DFT results

crystal & symmetry & case & measured & theory & remark & electron affinity [eV] \\
\hline
Sn$_3$S$_3$TeSe$_2$ & - & 2D slab & - & PBE+D3(BJ) & doubtful & 5.6 \\
MgZn3O4 & Cm & (010) surface, 8.1 Å film & - & RPBE & - & 3.4 \\
ZrNF & F$\bar{4}$3m, cubic & (110) slab, film 9.1 angstroms in thickness & - & DFT-HSE06 & - & 1.5 \\
ZrO2 & Pca21 & (100) surface, 7.9 Å film & ZrO2 (phase not stated): electron affinity 2.07 eV & HSE06@PBE & - & 3.0 \\
LiInO2 & I41/amd & (100) surface, 8.7 Å film & - & PBE+rVV10L & - & 3.6 \\
Mo3SeS5 & - & sheet & - & DFT-PBE & doubtful & 3.9 \\
zinc-blende GaAs & F$\bar{4}$3m, cubic & (110) slab, film 6.0 angstroms in thickness & electron affinity 4.07 eV (single crystal, (110) face, photoelectric threshold minus gap) & DFT-PBEsol & - & 4.9 \\
CdPbTe$_2$ & R$\bar{3}$m, rhombohedral & (10$\bar{1}$0) slab, film 5.2 angstroms in thickness & - & DFT-r2SCAN & - & 3.9 \\